DFT results

| Formula | Space group | Functional | Remark | Magnetic moment [μB per atom] |
|---|---|---|---|---|
| Sn₂NbSiS₆ | R3̄m | r2SCAN+rVV10 | the magnetic order is undecided | 0.03 |
| Nb4B | P4/nbm | r²SCAN | - | 0.00 |
| CaB₆ (calcium hexaboride) | Pm3̄m | r²SCAN | - | 0.00 |
| La₂NI₃ | Cmme | vdW-DF-cx | - | 0.00 |